| compound | space group | system | functional | remark | result |
|---|---|---|---|---|---|
| triclinic Ag₁₇Cu₃ | P1, triclinic | Cd_Ag (site 13 of 17), site fraction 1/34 | r²SCAN | - | mean density of states in a window of roughly ±0.4 eV centred on EF 0.247 states/eV per atom |
| orthorhombic NbIr | Pmma, orthorhombic | Hf_Nb (site 1 of 2), site fraction 1/12 | LDA | - | mean density of states in a window of roughly ±0.4 eV centred on EF 0.875 states/eV per atom |
| τ-manganese aluminum | P4/mmm, tetragonal | Ga_Al, site fraction 1/16 | r²SCAN | - | mean density of states in a window of roughly ±0.4 eV centred on EF 0.519 states/eV per atom; spin polarisation in the vicinity of the Fermi level -38.94 %; highest spin moment of any atom 2.824 Bohr magnetons |
| tetragonal MgPt₂In | P4/mmm, tetragonal | - | r²SCAN+rVV10 | - | mean density of states in a window of roughly ±0.4 eV centred on EF 0.272 states/eV per atom |
| monoclinic V₅As₃ | C2/c, monoclinic | Si_As (next to 2 As and 8 V), site fraction 1/12 | HSE06 | doubtful: the average over energy may be far from the value at the Fermi level itself, and can even change the other way | mean density of states in a window of roughly ±0.4 eV centred on EF 0.405 states/eV per atom |
| monoclinic Ca₆Al₂O | C2/m, monoclinic | neutral Oᵢ, 36-atom supercell | PBEsol | - | mean density of states in a window of roughly ±0.4 eV centred on EF 0.665 states/eV per atom |
| cubic La₄Ge₃ | I4̄3d, cubic | Si_Ge, site fraction 1/12 | HSE06 | - | mean density of states in a window of roughly ±0.4 eV centred on EF 0.305 states/eV per atom |
| BaMg2AgSi | I4mm | - | PBEsol | - | mean density of states in a window of roughly ±0.4 eV centred on EF 0.453 states/eV per atom |
| tetragonal ZrPd₅Ag₂ | I4/mmm, tetragonal | - | SG4 | - | mean density of states in a window of roughly ±0.4 eV centred on EF 0.382 states/eV per atom |
| tetragonal Ba₂Ag₆As₅ | I4/mmm, tetragonal | - | PBEsol | - | mean density of states in a window of roughly ±0.4 eV centred on EF 0.261 states/eV per atom |
| orthorhombic Hf₅ZrC₃N₃ | Amm2, orthorhombic | neutral C_N (next to 5 Hf and 1 Zr), 24-atom supercell | r²SCAN | - | mean density of states in a window of roughly ±0.4 eV centred on EF 0.193 states/eV per atom |
| AgCu3Al12 | Fmmm | Pd substituting for Cu (next to 4 Ag and 8 Al), 1 in 6 | r²SCAN+rVV10 | - | mean density of states in a window of roughly ±0.4 eV centred on EF 0.283 states/eV per atom |
| trigonal AgAl₅ | P3m1, trigonal | neutral Bᵢ, 48-atom supercell | LDA | - | mean density of states in a window of roughly ±0.4 eV centred on EF 0.364 states/eV per atom |
| orthorhombic NbMo₅PtAg | Pmm2, orthorhombic | neutral Mo_Nb, 32-atom supercell | HSE06 | - | mean density of states in a window of roughly ±0.4 eV centred on EF 0.777 states/eV per atom |
| cubic LaPt₄Zn | F4̄3m, cubic | Ni_Pt, site fraction 1/16 | PBEsol | - | mean density of states in a window of roughly ±0.4 eV centred on EF 0.457 states/eV per atom |
| tetragonal Ta₈Ir | I4/mmm, tetragonal | neutral V_Ta (8-fold site), 27-atom supercell | PBEsol | - | mean density of states in a window of roughly ±0.4 eV centred on EF 0.890 states/eV per atom |
| hexagonal TaWSSe₃ | P6̄m2, hexagonal | Bi_Ta, site fraction 1/6 | optPBE-vdW | - | mean density of states in a window of roughly ±0.4 eV centred on EF 0.357 states/eV per atom |
| FeSi2 | P4/mmm | Re substituting for Fe, 1 in 8 | HSE06 | - | mean density of states in a window of roughly ±0.4 eV centred on EF 0.098 states/eV per atom |
| cubic V₆PdAl | Pm3̄, cubic | neutral v_Pd, 32-atom supercell | HSE06 | - | mean density of states in a window of roughly ±0.4 eV centred on EF 0.943 states/eV per atom |
| TaW4Mo | P21/m | - | HSE12 | - | mean density of states in a window of roughly ±0.4 eV centred on EF 0.286 states/eV per atom |
| tetragonal Y₄InS₃ | I4/mmm, tetragonal | - | WC | - | mean density of states in a window of roughly ±0.4 eV centred on EF 0.301 states/eV per atom |
| triclinic Mg₁₀LaPd₂ | P1̄, triclinic | - | mBEEF | - | mean density of states in a window of roughly ±0.4 eV centred on EF 0.489 states/eV per atom |
| Ca8Pt5Au | I-4 | Sr substituting for Ca (3-fold site), 1 in 16 | r²SCAN+SOC | - | mean density of states in a window of roughly ±0.4 eV centred on EF 0.412 states/eV per atom |
| orthorhombic HfZrTaWSi₂ | Pmn2₁, orthorhombic | - | r²SCAN | - | mean density of states in a window of roughly ±0.4 eV centred on EF 0.257 states/eV per atom; alloy formation enthalpy from the Pmn21 parent compounds Hf₂TaWSi₂ and Zr₂TaWSi₂ 0.372 meV atom⁻¹ |